First-principles data

r2SCAN+rVV10 predicts that a freestanding (0001)-oriented film of wurtzite AlN (P63mc, 6 cation layers thick) (2×2 cell, with 1 × (F⁻ added on the positive face and H⁺ added on the negative face) per 33 Å² cell, faces named by its polarization as cut) (remark: not checked against measurements; the film left that phase as it relaxed, and what it became depends on the search) has a mean F–cation bond length for 1-coordinated F at the positive polarization face of 1.66 Å, a Bader charge of F bound to 1 cation(s) on the +P face, averaged of -0.87 e, an average metal–nitrogen bond distance for N bonded to 3 cations at the positively poled surface of 1.79 Å, an average q$_{Bader}$ of N bound to 3 cations (P+ face) of -2.34 e, an average metal–nitrogen bond distance for N bonded to 4 cations at the positively poled surface of 1.88 Å and an average q$_{Bader}$ of N bound to 4 cations (P+ face) of -2.41 e.